Relaxed structures from a DFT study of an As vacancy near the interface of Al2O3 on Ga-terminated GaAs(001)

They can include metastable forms and reference structures, such as a clean host or a free molecule. Learned potentials proposed many of the starting structures, and made any amorphous part.

A periodic cell (Al56As47Ga56H2O95, charge -3), relaxed in r2SCAN:
256
Lattice="11.3358 0 0 0 11.3358 0 -0.0466 0.1965 31.2178" pbc="T T T"
O 1.722 4.055 0.248
Ga 8.666 8.691 0.156
Ga 2.589 8.807 0.229
Ga 8.169 2.738 0.258
Ga 5.805 5.482 0.314
Ga 0.141 11.235 0.316
Ga 5.276 0.458 0.491
Ga 2.861 2.887 0.995
As 9.825 4.277 1.37
As 1.273 7.134 1.463
As 7.074 7.241 1.475
As 4.115 10.035 1.698
As 9.905 10.034 1.734
As 1.344 1.305 1.917
As 6.978 1.441 1.868
As 4.379 4.421 1.947
Ga 8.468 5.711 2.922
Ga 11.22 2.934 2.996
Ga 2.7 5.815 3.041
Ga 5.617 8.573 3.002
Ga 11.304 8.502 3.056
Ga 8.455 11.349 3.199
Ga 5.704 2.936 3.335
Ga 2.792 11.313 3.303
As 1.336 4.31 4.438
As 9.861 7.087 4.441
As 9.853 1.524 4.502
As 4.173 7.191 4.453
As 7.009 9.916 4.518
As 4.212 1.468 4.611
As 7.144 4.398 4.565
As 1.333 9.883 4.582
Ga 11.262 0.052 5.926
Ga 11.274 5.697 5.914
Ga 5.596 5.764 5.908
Ga 8.447 8.492 5.921
Ga 2.738 2.9 5.95
Ga 8.479 2.904 5.986
Ga 2.794 8.526 5.986
Ga 5.633 11.361 5.99
As 4.196 4.317 7.313
As 1.362 7.096 7.344
As 9.85 9.95 7.315
As 1.342 1.447 7.352
As 7.051 1.464 7.356
As 9.892 4.295 7.375
As 7.017 7.123 7.36
As 4.206 9.945 7.376
Ga 11.264 2.849 8.812
Ga 5.598 2.875 8.763
Ga 2.789 5.703 8.784
Ga 8.424 5.674 8.795
Ga 5.628 8.548 8.823
Ga 11.277 8.534 8.764
Ga 2.766 11.346 8.791
Ga 8.465 11.369 8.787
As 4.196 1.436 10.153
As 9.852 1.434 10.23
As 7.021 4.238 10.203
As 1.372 4.27 10.155
As 4.195 7.121 10.199
As 9.848 7.114 10.151
As 1.348 9.929 10.198
As 7.057 9.974 10.196
Ga 5.653 0.081 11.628
Ga 2.75 2.817 11.575
Ga 5.615 5.689 11.619
Ga 11.276 5.689 11.568
Ga 8.481 8.543 11.628
Ga 8.379 2.785 11.719
Ga 2.763 8.509 11.67
Ga 11.264 11.333 11.668
As 4.148 4.23 12.943
As 1.358 1.449 13.034
As 9.892 4.258 12.971
As 1.342 7.026 13.03
As 7.036 7.122 12.979
As 4.225 9.992 12.977
As 9.882 9.915 13.072
As 7.033 1.335 13.202
Ga 2.892 0.121 14.439
Ga 5.53 2.894 14.435
Ga 2.603 5.412 14.439
Ga 8.613 5.805 14.376
Ga 5.58 8.532 14.418
Ga 11.254 2.867 14.492
Ga 11.309 8.477 14.495
Ga 8.257 10.867 14.789
As 7.037 4.44 15.614
As 4.056 6.958 15.551
As 9.798 1.325 15.755
As 1.601 9.917 15.759
As 9.618 7.418 15.912
As 4.14 1.581 16.014
As 1.097 4.334 16.024
Ga 6.663 9.371 16.409
Ga 8.171 2.753 16.888
Ga 5.799 6.094 16.966
Ga 0.168 11.435 16.988
Ga 2.876 8.216 17.222
Ga 5.763 0.165 17.316
Ga 2.27 2.729 17.508
O 6.545 7.759 17.645
Ga 10.991 6.505 17.705
O 6.877 1.721 17.939
O 1.199 7.695 17.925
O 1.219 1.262 18.174
H 5.224 5.294 18.179
O 8.6 3.609 18.47
O 11.093 10.432 18.497
O 4.138 8.393 18.636
O 4.549 11.144 18.775
O 11.153 5.031 18.86
O 2.762 3.779 19.073
O 10.311 7.648 19.134
Al 0.448 8.87 19.065
Al 5.956 7.842 19.378
O 1.994 10.007 19.423
Al 7.433 2.454 19.505
Al 0.969 11.456 19.586
Al 9.88 3.917 19.69
Al 3.678 9.688 19.772
Al 1.223 4.758 19.99
O 7.542 7.002 20.018
Al 4.314 3.716 20.099
O 6.217 3.809 20.052
Al 5.19 0.567 20.164
O 6.896 0.671 20.348
O 0.214 3.163 20.334
O 1.932 6.492 20.326
O 5.247 6.396 20.352
Al 9.117 7.613 20.418
O 8.952 2.408 20.467
O 6.102 9.321 20.49
O 4.362 2.045 20.737
Al 6.944 5.439 20.665
O 8.966 5.031 20.836
O 10.846 11.391 20.805
O 0.304 8.779 20.888
O 1.805 0.973 21.034
Al 3.595 6.651 20.976
O 8.849 9.328 20.973
O 3.715 8.443 21.192
Al 7.415 10.431 21.182
O 3.463 4.701 21.293
O 4.187 10.897 21.281
Al 9.681 1.201 21.389
Al 0.636 7.091 21.461
O 0.308 5.277 21.639
Al 10.445 9.856 21.608
Al 0.856 2.301 21.684
Al 3.343 1.091 21.846
O 9.981 7.182 22.05
O 8.605 0.179 22.246
Al 4.994 9.302 22.171
Al 9.958 5.308 22.344
O 6.735 5.292 22.466
O 10.744 1.899 22.656
O 2.143 2.854 22.801
O 6.497 10.332 22.841
O 3.583 6.525 22.935
Al 3.067 4.533 23.016
O 6.021 7.912 23.04
O 1.092 7.623 23.121
O 6.69 2.149 23.228
O 9.008 3.907 23.3
Al 5.413 6.228 23.32
Al 7.215 3.864 23.425
O 10.726 9.716 23.388
O 3.974 0.898 23.497
O 3.728 9.419 23.643
Al 7.646 0.366 23.733
O 4.685 4.332 23.677
Al 10.676 7.638 23.815
Al 2.709 7.9 23.775
Al 9.825 2.53 24.018
O 10.612 5.842 24.019
Al 7.11 8.919 24.069
Al 5.344 1.707 24.249
O 1.495 0.747 24.257
Al 0.379 10.734 24.477
Al 3.083 10.91 24.486
Al 1.552 2.638 24.587
O 2.074 4.496 24.559
O 8.213 10.239 24.619
O 8.78 7.852 24.673
O 8.755 1.432 24.829
O 11.17 3.129 24.972
O 6.865 4.247 25.12
O 5.322 6.302 25.087
O 1.743 9.777 25.081
O 6.401 0.546 25.191
Al 5.054 4.476 25.439
Al 10.903 4.851 25.388
O 2.384 7.232 25.498
Al 9.495 9.421 25.465
O 4.742 2.668 25.577
O 11.023 8.166 25.596
O 6.107 8.984 25.627
O 10.604 10.822 25.829
Al 2.28 5.505 26.011
O 3.978 11.411 25.974
Al 1.346 8.491 26.223
O 9.428 5.148 26.341
Al 5.881 7.36 26.339
Al 7.789 1.182 26.39
O 2.048 2.337 26.361
Al 5.647 10.558 26.356
Al 9.005 7.146 26.477
Al 3.718 1.753 26.609
Al 7.643 4.602 26.671
O 3.775 4.892 26.668
O 0.657 5.271 26.737
O 7.379 6.539 26.804
O 7.942 2.81 27.034
O 8.906 8.95 27.087
O 6.684 0.187 27.599
O 4.644 7.252 27.595
Al 10.54 11.102 27.552
O 9.079 0.705 27.802
Al 0.879 2.313 27.751
O 6.084 4.558 27.764
O 2.097 9.022 27.768
O 4.848 9.855 27.851
O 0.711 0.57 28.011
O 10.695 3.174 27.983
O 9.96 6.939 27.994
Al 10.423 5.197 28.086
O 4.359 1.703 28.232
Al 4.534 5.557 28.264
Al 9.034 2.667 28.421
Al 3.763 8.556 28.385
O 11.017 9.723 28.52
O 8.665 4.526 28.763
Al 9.666 8.566 28.754
Al 4.845 11.336 28.762
Al 1.432 10.363 28.91
O 1.871 2.845 29.109
O 3.09 5.365 29.169
Al 7.706 11.469 29.2
Al 6.982 4.864 29.269
O 3.031 11.3 29.283
Al 3.14 1.725 29.538
O 0.131 5.362 29.569
O 5.725 6.044 29.72
O 8.428 9.849 29.704
Al 1.734 4.574 29.797
O 8.3 1.855 29.869
O 3.541 8.472 30.066
O 6.023 11.46 30.075
H 10.787 0.938 30.395
O 9.794 7.73 30.46
O 1.193 10.134 30.696
O 6.897 4.197 30.894
O 3.944 1.96 31.062
Ga 10.867 6.26 31.131

A periodic cell (Al56As47Ga56H2O95, charge -2, net moment 1 μB), relaxed in r2SCAN:
256
Lattice="11.3358 0 0 0 11.3358 0 -0.0466 0.1965 31.2178" pbc="T T T"
O 1.721 4.079 0.242
Ga 8.654 8.7 0.159
Ga 2.572 8.825 0.234
Ga 8.156 2.747 0.27
Ga 5.788 5.497 0.33
Ga 0.122 11.252 0.314
Ga 5.26 0.474 0.492
Ga 2.85 2.902 0.989
As 9.807 4.292 1.378
As 1.255 7.153 1.468
As 7.056 7.26 1.48
As 4.094 10.056 1.701
As 9.885 10.054 1.735
As 1.325 1.327 1.911
As 6.955 1.457 1.877
As 4.357 4.437 1.955
Ga 8.446 5.729 2.926
Ga 11.202 2.952 2.997
Ga 2.679 5.835 3.047
Ga 5.596 8.596 3.001
Ga 11.282 8.523 3.059
Ga 8.431 0.028 3.202
Ga 5.681 2.955 3.343
Ga 2.766 11.336 3.303
As 1.309 4.333 4.443
As 9.834 7.109 4.444
As 9.825 1.547 4.501
As 4.151 7.219 4.455
As 6.981 9.937 4.525
As 4.18 1.494 4.615
As 7.118 4.422 4.571
As 1.306 9.911 4.586
Ga 11.227 0.078 5.925
Ga 11.246 5.721 5.914
Ga 5.57 5.793 5.908
Ga 8.418 8.511 5.923
Ga 5.601 0.052 5.989
Ga 2.706 2.926 5.953
Ga 8.451 2.928 5.986
Ga 2.772 8.558 5.984
As 4.164 4.351 7.313
As 1.333 7.13 7.338
As 9.813 9.976 7.315
As 1.296 1.482 7.356
As 7.017 1.492 7.356
As 9.858 4.322 7.381
As 6.987 7.148 7.374
As 4.171 9.985 7.385
Ga 5.564 2.913 8.754
Ga 11.213 2.872 8.823
Ga 2.754 5.738 8.774
Ga 8.397 5.698 8.805
Ga 5.603 8.592 8.82
Ga 11.254 8.57 8.752
Ga 2.716 11.389 8.788
Ga 8.418 11.388 8.781
As 4.14 1.495 10.142
As 9.833 7.151 10.147
As 9.807 1.434 10.24
As 1.331 4.308 10.153
As 6.995 4.251 10.218
As 4.155 7.168 10.187
As 1.292 9.981 10.202
As 7.027 10.004 10.214
Ga 5.569 0.12 11.591
Ga 2.694 2.868 11.579
Ga 5.595 5.749 11.58
Ga 11.243 5.721 11.562
Ga 2.73 8.579 11.636
Ga 8.521 8.605 11.635
Ga 8.325 2.751 11.729
Ga 11.179 11.324 11.717
As 9.86 4.245 12.945
As 4.103 4.33 12.905
As 7.004 7.203 12.938
As 1.292 1.501 13.043
As 1.288 7.119 13.025
As 4.186 10.023 12.966
As 6.893 1.354 13.226
As 9.68 10.077 13.197
Ga 8.428 5.713 14.218
Ga 2.848 0.163 14.393
Ga 5.416 2.945 14.384
Ga 2.744 5.675 14.396
Ga 11.312 8.72 14.376
Ga 5.865 8.874 14.445
Ga 11.155 2.861 14.531
Ga 7.407 10.826 15.143
As 4.262 7.193 15.536
As 6.988 4.385 15.607
As 9.673 1.266 15.703
As 9.887 7.051 15.723
As 1.586 9.974 15.783
As 1.324 4.311 15.926
As 4.051 1.644 15.983
Ga 8.225 2.791 16.91
Ga 0.119 0.191 16.954
Ga 5.681 5.899 16.97
Ga 5.881 0.34 17.097
Ga 2.912 8.247 17.206
Ga 0.203 6.017 17.283
Ga 2.335 2.706 17.543
Ga 8.547 7.561 17.578
O 6.745 7.338 17.868
O 1.163 7.61 17.859
O 6.856 1.856 17.959
H 4.976 5.079 18.111
O 1.229 1.267 18.176
O 11.098 10.436 18.44
O 8.631 3.726 18.461
O 4.235 8.341 18.6
O 4.711 11.068 18.575
O 11.218 5.097 18.884
O 9.773 7.866 18.92
Al 0.379 8.841 18.904
O 2.778 3.8 19.056
O 2.005 9.932 19.383
Al 7.468 2.487 19.519
Al 5.952 7.755 19.508
Al 1 11.42 19.553
Al 9.938 3.921 19.679
Al 3.73 9.648 19.709
Al 5.241 0.565 19.971
Al 1.296 4.738 20.024
Al 4.359 3.757 20.074
O 6.278 3.81 20.109
O 6.924 0.682 20.312
O 0.273 3.168 20.331
O 1.959 6.493 20.317
O 7.533 7.001 20.26
O 9.049 2.357 20.353
O 5.231 6.292 20.358
O 6.15 9.302 20.484
O 4.384 2.029 20.582
Al 9.083 7.692 20.565
O 0.108 8.595 20.68
Al 7.035 5.372 20.759
O 10.886 11.347 20.784
O 8.993 4.962 20.869
O 1.84 0.948 21.007
Al 3.601 6.627 20.999
O 3.773 8.422 21.133
O 8.835 9.376 21.094
O 4.233 10.886 21.112
Al 7.405 10.483 21.21
O 3.409 4.661 21.285
Al 9.718 1.181 21.363
Al 0.665 7.043 21.453
O 0.323 5.269 21.644
Al 10.485 9.829 21.583
Al 3.426 1.048 21.729
Al 0.898 2.278 21.681
O 9.96 7.148 22.088
Al 5.02 9.29 22.144
O 8.584 0.258 22.242
Al 9.977 5.274 22.376
O 6.775 5.281 22.531
O 10.767 1.887 22.631
O 2.134 2.864 22.813
O 6.48 10.347 22.836
O 3.576 6.538 22.918
Al 3.054 4.518 23.025
O 6.025 7.906 23.028
O 1.096 7.661 23.066
O 6.688 2.152 23.245
O 9.025 3.885 23.326
Al 5.414 6.218 23.333
O 10.794 9.73 23.328
O 4.003 0.868 23.397
Al 7.232 3.847 23.483
O 3.727 9.428 23.569
Al 7.66 0.379 23.748
O 4.684 4.371 23.661
Al 10.681 7.619 23.828
Al 2.704 7.916 23.776
Al 9.847 2.494 24.013
O 10.655 5.825 24.029
Al 7.112 8.916 24.06
Al 5.335 1.667 24.238
O 1.517 0.742 24.253
Al 3.092 10.918 24.43
Al 0.401 10.725 24.469
Al 1.559 2.638 24.592
O 2.079 4.495 24.57
O 8.243 10.22 24.571
O 8.799 7.834 24.68
O 8.766 1.423 24.844
O 11.175 3.113 24.973
O 1.776 9.755 25.038
O 5.314 6.312 25.092
O 6.417 0.537 25.192
O 6.848 4.241 25.156
Al 5.039 4.475 25.434
Al 10.895 4.83 25.407
O 4.697 2.662 25.523
O 2.375 7.227 25.482
Al 9.496 9.411 25.479
O 11.043 8.19 25.573
O 6.113 8.989 25.618
O 10.616 10.812 25.815
O 3.991 11.421 25.913
Al 2.275 5.502 26.023
Al 1.358 8.501 26.216
O 9.414 5.151 26.342
Al 5.873 7.367 26.344
Al 7.793 1.182 26.408
O 2.039 2.334 26.363
Al 5.648 10.561 26.355
Al 8.983 7.135 26.488
Al 3.707 1.747 26.592
Al 7.629 4.599 26.708
O 3.775 4.89 26.668
O 0.652 5.264 26.744
O 7.362 6.539 26.819
O 7.932 2.808 27.046
O 8.895 8.947 27.085
Al 10.542 11.109 27.544
O 6.687 0.182 27.598
O 4.634 7.263 27.594
O 9.081 0.708 27.799
Al 0.871 2.324 27.755
O 6.068 4.556 27.787
O 2.091 9.037 27.758
O 4.825 9.869 27.833
O 0.707 0.579 28.008
O 10.683 3.183 27.987
O 9.957 6.946 27.99
Al 10.41 5.203 28.097
O 4.351 1.695 28.211
Al 4.522 5.566 28.271
Al 9.025 2.67 28.432
Al 3.751 8.563 28.386
O 11.011 9.728 28.511
O 8.642 4.536 28.755
Al 9.66 8.573 28.76
Al 4.828 11.335 28.77
Al 1.423 10.372 28.915
O 1.868 2.863 29.103
O 3.052 5.406 29.139
Al 7.696 11.472 29.209
Al 6.962 4.872 29.288
O 3.02 11.312 29.286
Al 3.135 1.739 29.529
O 0.109 5.369 29.577
O 5.698 6.048 29.732
O 8.42 9.854 29.702
Al 1.72 4.595 29.792
O 8.287 1.859 29.874
O 3.526 8.502 30.065
O 6.011 11.464 30.076
H 10.773 0.949 30.386
O 9.781 7.737 30.46
O 1.175 10.148 30.696
O 6.89 4.214 30.912
O 3.939 1.981 31.051
Ga 10.854 6.27 31.142

A periodic cell (Al56As47Ga56H2O95, charge -2, net moment 1 μB), relaxed in r2SCAN:
256
Lattice="11.3358 0 0 0 11.3358 0 -0.0466 0.1965 31.2178" pbc="T T T"
O 1.722 4.083 0.239
Ga 8.647 8.691 0.158
Ga 2.566 8.817 0.231
Ga 8.148 2.736 0.274
Ga 5.777 5.495 0.333
Ga 0.112 11.245 0.317
Ga 5.249 0.464 0.486
Ga 2.84 2.896 0.984
As 9.795 4.287 1.385
As 1.242 7.151 1.476
As 7.041 7.259 1.488
As 9.866 10.049 1.742
As 4.08 10.051 1.705
As 1.309 1.328 1.913
As 6.937 1.449 1.88
As 4.342 4.434 1.96
Ga 8.428 5.724 2.931
Ga 11.183 2.948 3.008
Ga 5.575 8.591 3.013
Ga 2.661 5.829 3.056
Ga 11.26 8.518 3.066
Ga 8.407 0.022 3.214
Ga 5.661 2.948 3.347
Ga 2.745 11.332 3.304
As 9.8 1.545 4.512
As 1.284 4.334 4.459
As 9.809 7.106 4.455
As 4.124 7.218 4.471
As 6.948 9.936 4.546
As 4.154 1.49 4.622
As 7.094 4.418 4.577
As 1.279 9.911 4.591
Ga 11.197 0.073 5.935
Ga 11.215 5.721 5.933
Ga 5.544 5.785 5.917
Ga 8.388 8.504 5.937
Ga 5.559 0.049 6.013
Ga 2.679 2.92 5.964
Ga 8.423 2.927 5.998
Ga 2.735 8.559 5.999
As 4.135 4.346 7.325
As 9.781 9.973 7.328
As 1.26 1.481 7.368
As 6.986 1.49 7.369
As 9.825 4.321 7.403
As 1.295 7.136 7.361
As 6.954 7.139 7.389
As 4.114 9.99 7.417
Ga 2.649 0.058 8.833
Ga 5.53 2.904 8.769
Ga 11.185 2.87 8.843
Ga 2.72 5.735 8.783
Ga 8.364 5.697 8.832
Ga 5.555 8.581 8.827
Ga 11.204 8.569 8.781
Ga 8.383 11.383 8.794
As 4.093 1.503 10.165
As 6.956 4.243 10.239
As 1.297 4.313 10.168
As 4.11 7.165 10.201
As 9.789 7.153 10.187
As 6.981 9.995 10.212
As 9.771 1.429 10.257
As 1.205 9.99 10.26
Ga 5.519 0.099 11.583
Ga 2.664 2.892 11.609
Ga 5.542 5.731 11.596
Ga 11.219 5.722 11.591
Ga 2.662 8.566 11.648
Ga 8.312 2.759 11.742
Ga 8.441 8.601 11.66
Ga 11.088 11.345 11.808
As 9.838 4.249 12.97
As 4.061 4.356 12.958
As 6.958 7.167 12.953
As 4.131 10.003 12.958
As 1.28 1.503 13.066
As 1.244 7.133 13.053
As 6.841 1.345 13.198
As 9.574 10.025 13.284
Ga 8.435 5.74 14.263
Ga 2.819 0.137 14.416
Ga 5.402 2.943 14.397
Ga 5.724 8.756 14.416
Ga 11.179 2.893 14.543
Ga 2.755 5.774 14.458
Ga 11.2 8.624 14.475
Ga 7.218 10.769 15.013
As 6.969 4.39 15.593
As 9.716 1.312 15.719
As 9.824 7.037 15.825
As 4.136 7.282 15.778
As 1.508 9.977 15.772
As 1.343 4.322 15.932
As 4.069 1.614 15.983
Ga 8.309 2.875 16.883
Ga 0.141 0.23 16.981
Ga 5.656 5.851 17.011
Ga 6.031 0.449 17.054
Ga 0.179 5.984 17.322
Ga 8.286 8.118 17.448
Ga 2.741 8.54 17.534
Ga 2.371 2.727 17.57
O 6.968 1.889 17.937
O 1.007 7.653 17.892
O 6.736 7.122 17.96
H 5.001 4.834 18.053
O 1.275 1.263 18.193
O 8.774 3.708 18.464
O 11.22 10.388 18.457
O 4.999 11.132 18.533
O 4.364 8.335 18.625
Al 11.237 8.677 18.834
O -0.02 5.086 18.941
O 9.628 7.86 18.937
O 2.84 3.891 18.98
O 2.408 10.035 19.161
Al 7.612 2.5 19.5
Al 5.897 7.61 19.513
Al 1.181 11.3 19.513
Al 10.089 3.897 19.686
Al 4.087 9.738 19.69
Al 5.346 0.767 19.914
Al 4.442 4.051 20.013
O 6.451 3.817 20.103
Al 1.449 4.741 20.108
O 5.006 6.081 20.247
O 7.026 0.742 20.303
O 1.942 6.591 20.283
O 9.171 2.363 20.366
O 0.387 3.174 20.38
O 7.414 6.934 20.422
O 6.149 9.276 20.446
O 4.445 2.197 20.532
Al 8.97 7.672 20.589
O 0.136 8.647 20.626
Al 7.285 5.232 20.819
O 10.965 11.328 20.784
O 9.109 4.95 20.881
O 1.938 0.888 21.001
Al 3.532 6.724 21.003
O 3.862 8.475 21.134
O 8.828 9.373 21.091
O 4.409 11.015 21.054
O 3.162 4.636 21.247
Al 7.409 10.498 21.175
Al 9.787 1.15 21.362
Al 0.657 7.087 21.416
Al 10.492 9.825 21.57
Al 3.536 1.128 21.672
Al 0.961 2.194 21.68
O 0.392 5.305 21.687
O 9.977 7.162 22.064
O 8.629 0.248 22.239
Al 5.087 9.284 22.174
Al 10.067 5.279 22.399
O 6.812 5.233 22.543
O 10.82 1.844 22.649
O 2.149 2.818 22.844
O 6.527 10.336 22.826
O 3.583 6.573 22.887
Al 2.988 4.507 23.003
O 1.109 7.698 23.037
O 6.069 7.886 23.026
O 6.719 2.136 23.248
O 9.073 3.876 23.335
Al 5.42 6.199 23.296
O 10.792 9.711 23.326
O 4.032 0.873 23.367
Al 7.283 3.817 23.506
O 4.646 4.391 23.596
O 3.773 9.441 23.562
Al 7.693 0.365 23.739
Al 10.71 7.646 23.814
Al 2.713 7.944 23.771
Al 9.884 2.469 24.009
O 10.673 5.852 24.047
Al 7.16 8.89 24.068
Al 5.356 1.648 24.228
O 1.534 0.723 24.274
Al 3.111 10.931 24.395
Al 0.417 10.706 24.46
Al 1.566 2.62 24.599
O 2.061 4.494 24.569
O 8.264 10.217 24.585
O 8.799 7.832 24.681
O 8.786 1.418 24.845
O 11.186 3.105 24.988
O 1.803 9.723 24.992
O 5.311 6.301 25.059
O 6.435 0.527 25.19
O 6.828 4.221 25.154
Al 5.011 4.473 25.373
Al 10.897 4.825 25.41
O 4.683 2.663 25.481
O 2.381 7.22 25.471
Al 9.514 9.403 25.489
O 11.055 8.197 25.567
O 6.126 8.976 25.608
O 10.643 10.801 25.819
O 4.006 11.421 25.892
Al 2.274 5.499 26.019
Al 1.373 8.498 26.202
O 9.408 5.14 26.34
Al 5.864 7.352 26.32
Al 5.656 10.548 26.341
Al 7.804 1.172 26.405
O 2.047 2.33 26.369
Al 8.975 7.121 26.487
Al 3.717 1.745 26.575
O 3.784 4.884 26.647
Al 7.612 4.586 26.706
O 0.652 5.262 26.75
O 7.351 6.523 26.803
O 7.935 2.799 27.046
O 8.9 8.936 27.088
Al 10.55 11.102 27.547
O 6.684 0.175 27.6
O 4.634 7.252 27.582
O 2.095 9.041 27.743
O 9.083 0.695 27.799
Al 0.874 2.319 27.755
O 6.076 4.543 27.808
O 4.827 9.861 27.82
O 0.71 0.575 28.016
O 10.685 3.175 27.992
O 9.95 6.934 27.989
Al 10.41 5.194 28.098
O 4.357 1.694 28.197
Al 4.533 5.553 28.259
Al 9.025 2.668 28.436
Al 3.753 8.557 28.376
O 11.014 9.721 28.518
O 8.649 4.527 28.771
Al 9.663 8.564 28.76
Al 4.842 11.332 28.751
Al 1.431 10.369 28.914
O 1.87 2.856 29.106
O 3.062 5.388 29.127
Al 7.697 11.464 29.208
Al 6.969 4.872 29.301
O 3.031 11.306 29.277
Al 3.143 1.734 29.517
O 0.113 5.367 29.578
O 5.703 6.052 29.737
O 8.418 9.845 29.704
Al 1.725 4.59 29.786
O 8.285 1.851 29.876
O 3.507 8.493 30.053
O 6.008 11.457 30.074
H 10.755 0.938 30.392
O 9.777 7.728 30.463
O 1.178 10.153 30.699
O 6.883 4.21 30.923
O 3.931 1.975 31.049
Ga 10.851 6.259 31.143
